Simulation summary

Calculations on interstitial oxygen in amorphous InGaZnO4 (incorporated as peroxide when the defect charge is 0, one O forming bonds of 1.95 and 2.16 Å to Ga, the other of 1.99 Å to Zn and 2.03 Å to Ga) with HSE (remark: a learned potential made the glass; not checked against measurements, and a related check on crystals missed; the RPA puts such levels lower in energy; one site in one model; includes a lasting rearrangement of the glass) yield an E_c − ε(0/2-) of 0.53 eV.